Simulation summary

TASK on r2SCAN geometries gives heavily doped AlSb (F-43m) with 1.56% substitution of Al by Sn ([Sn] = 2.7×10²⁰ cm⁻³) (periodically arranged neutral impurities, cell dimensions from r2SCAN+rVV10 for the undoped crystal, no spin-orbit interaction) (remark: not checked against measurements) a CB group velocity divided by that of the pristine host, corrected for supercell folding and taken at the level one electron per impurity atom would reach of 0.98, a conduction-band unfolding weight at the nominal Fermi energy for one electron per impurity of 90 %, a Sn-derived fraction of the conduction band (CB) at the nominal Fermi level for one electron per impurity of 2.5 % and a host CB weight on the substitution site before doping (at EF for one electron per dopant) of 0.6 %.
r²SCAN gives C-substituted BP (F-43m, B-site dopant fraction 3.12%, dopant concentration 1.3×10²¹ cm⁻³) (periodic charge-neutral doping, pristine r2SCAN lattice constants, SOC not included) (remark: not checked against measurements; the mass is rough, as the band is strongly mixed) a carrier group velocity at the Fermi surface divided by that of the pristine host band, corrected for the array's zone folding of 0.96.
HSE06 on r2SCAN geometries gives ZnO (P63mc) with Bi on 2.78% of the Zn sites (1.2×10²¹ cm⁻³) (periodic array of neutral dopants, at the undoped r2SCAN lattice, no spin-orbit coupling) (remark: not checked against measurements) a carrier group velocity at the Fermi surface divided by that of the pristine host band, corrected for the array's zone folding of 0.92, a Bloch character of the unfolded band at the Fermi energy of 83 %, a site-projected band weight on Bi (Fermi surface) of 4.5 % and a wavefunction weight of the undoped band on the replaced atom at kF of 1.3 %.
HSE06 on r2SCAN+rVV10 geometries gives heavily Br-doped γ-InSe (R3m), [Br] = 5.3×10²⁰ cm⁻³ (3.12% of Se sites) (bulk layered crystal, neutral dopants (q = 0) in a periodic array, site coordinated by 3 In in the higher-z half of its layer, cell vectors fixed at the undoped r2SCAN+rVV10 lattice, site symmetry 3m, no spin-orbit interaction) (remark: not checked against measurements; another form is close in energy, and other methods may prefer it) a carrier group velocity at the Fermi surface divided by that of the pristine host band, corrected for the array's zone folding of 0.98, a Bloch character of the unfolded band at the Fermi energy of 97 %, a site-projected band weight on Br (Fermi surface) of 3.1 % and a wavefunction weight of the undoped band on the replaced atom at kF of 1.2 %.